Sc(N(CH3)2)3 adsorbed on Al/Sc-terminated Al3Sc(111) precovered with 6.9 CH3 per nm², A = 2.03 nm² by r2SCAN+rVV10//rev-vdW-DF2 (remark: the same calculation in rev-vdW-DF2 missed its lab check on clean surfaces; it binds differently on the clean surface) → change in adsorption energy relative to the clean surface (positive = weaker binding) 1.63 eV
diamond-cubic Ge (Fd3̄m, #227), pair made of a gallium substitutional and interstitial lithium (Ga_Ge–Liᵢ), at the measured lattice, charge 0, atom: Li with 1 Ga at 2.49 Å and 9 Ge at 2.56 to 2.89 Å, part of the defect by r²SCAN → ground-state Bader charge of Li 0.84 e
Cu(CF3C(O)CC(CF3)O) adsorbed on Al/Cu-terminated θ-CuAl2(101) by rev-vdW-DF2 → q_Bader(ads) -2.84 e, change in work function due to adsorption of one adsorbate per 1.88 nm² 0.33 eV, maximum harmonic vibrational wavenumber of the adsorbate 1513 cm-1
H₃PO₄ + Si(OH)₂(CF₃)(OSiH₃) = Si(OH)₂(CF₃)(OP(O)(OH)₂) + SiH₃(OH) (aqueous, forward reaction), undissociated solutes at 1 mol L⁻¹ in pure water, no explicit solvent molecules by PBE0-D3(BJ)/SMD//B3LYP-D4 (remark: checked against only a few measurements) → Gibbs free energy change for the reaction at 25 °C 19.1 kJ mol⁻¹
tetragonal Ru₂Al₃ (I4/mmm, #139), interstitial argon (Arᵢ), argon in its most stable position, adjacent to 2 Al and 4 Ru, with off-site displacement of host Al by r²SCAN → Ar Bader charge -0.48 e, volume of the Ar atom's Bader basin 13.2 Å3
α-cristobalite SiO2(101) with 4.9 single silanols per nm², adsorbed product of the step O-InCl2* + Sb(SiMe3)3 → O-InCl(Sb(SiMe3)2)* + SiMe3Cl (earlier: InCl3 monomer binds at O-H and loses Cl as HCl), coverage 0.61 per nm² by r2SCAN on r2SCAN+rVV10 geometries (remark: the product may have lower forms) → E_vac(with adsorbate) − E_vac(without adsorbate) -0.62 eV
the aqueous cleavage of the Si-Si bond of SiF3-SiH3 (a cluster model of silicon) by water (helped by H3PO4), 3 further explicit waters, etchant at 1 mol/L, associative path by r2SCAN-D4/SMD//B3LYP-D4 (remark: this method missed its lab check) → free energy of the pre-reaction complex with respect to the isolated reactants at 25 °C 15.7 kJ mol⁻¹, Gibbs free energy of the first transition state (Si-O bond formation and 2 H transfers) relative to the separated reactants at 25 °C 33.5 kJ mol⁻¹, free energy of the adduct intermediate relative to the isolated reactants at 25 °C 12.2 kJ mol⁻¹, ΔG(25 °C) for separated reactants → TS2 (2 H transfers accompanying Si–Si cleavage) 105.2 kJ mol⁻¹, G(product complex) − G(separated reactants) at 25 °C -86.5 kJ mol⁻¹
amorphous multicomponent oxide with In, Ga and Zn cations in a mole ratio of 2:1:1, O atom (bonded to 2 In and 1 Ga; 3.41 Å from the defect) at an O vacancy with one H 2.3 Å away (charge -1; as H on metal; the missing O was bonded to 1 In and 2 Ga; the metals nearest to the vacant site are Ga at 1.7 Å, In at 1.7 Å, Ga at 2.2 Å, Zn at 3.2 Å and In at 3.2 Å) by r²SCAN (remark: such values missed their lab check; a learned potential made the glass; it may ionize in a larger cell; metals trap two of the electrons, and in HSE06 such forms are almost never as stable as charge +1; the sign means little, as η is near 1) → ¹⁷O quadrupolar coupling constant C_Q 4.65 MHz, quadrupolar asymmetry 0.96
F (interstitial) at the CoSi₂/3C-SiC coincidence interface ((111)∥(111), both Si-terminated), Γ = 1/1.10 atoms/nm², 9:13 interface supercell, twisted by 13.9°, SiC lattice strained 1.5% and 1.5% by r²SCAN (remark: not checked against measurements; an idealized interface, with no sites tried inside the SiC) → segregation energy from its most stable form, which pushes one Co off its site into an interstice, in bulk CoSi2 (negative if bound) (most stable site) -1.97 eV
Si₀.₅Ge₀.₅(100)-2×1:H (one per dimer atom) + O (6.5 per nm²), recoil ejection of SiO from the surface, E_kick = 17.73 eV away from the surface along its normal, on SiO as a whole incl. bridging ligands, single run, 1 Si-Ge, 2 Si-O and 1 O-Si anchoring bonds, Si 2.45 Å below the topmost atom, 1.22 nm² cell, 0 K by r2SCAN molecular dynamics → net potential-energy increase ΔE_p after 80.94 fs 12.80 eV, net potential-energy increase ΔE_p after 103.4 fs 13.50 eV, net potential-energy increase ΔE_p after 125.9 fs 12.46 eV
GaS-supported PtSSe layer (S-Pt-Se bottom to top) in AbbA CaB registry, anion positions in capital letters, lowest plane first, strained to remove the lattice mismatch by HSE06 on r2SCAN+rVV10 geometries (remark: not checked against measurements) → vacuum-aligned VBM (upper-side vacuum as zero, at 0.20 of the Γ-to-K path) -5.705 eV, wavefunction weight on layer 1 from the bottom at the valence band edge E_v 53 %, wavefunction weight on layer 2 from the bottom at the valence band edge E_v 47 %, conduction band edge at a fraction 0.75 of the path from Γ to K with respect to the vacuum level above the slab -3.859 eV, contribution of layer 1 from the bottom to the conduction band minimum 1 %, contribution of layer 2 from the bottom to the conduction band minimum 99 %
alpha-Al2O3 (R-3c), Ca on Al's site next to Si on Al's site, charge +2, spin 1, about C1 symmetry, nucleus: O with 4 Al at 1.88 to 2.15 Å and 1 O at 2.13 Å, 7.14 Å from the atom with the most spin by r2SCAN on HSE06 geometries → eQV_zz/h at the ¹⁷O nucleus -7.39 MHz, Voronoi atomic spin population ρ 0.444 electrons